Calculated properties

* barium europium protactinium oxide (Ba2EuPaO6) (P21/c, No. 14): r2SCAN b-axis electron effective mass 14 m₀, effective mass mn* for electrons 23° away from [101] 14 m₀, effective mass mn* for electrons 12° away from [10−1] 16 m₀
* YHfRh (Imma): r2SCAN DOS at EF with SOC 0.79 per eV per atom, cohesive energy with SOC 5.71 eV/atom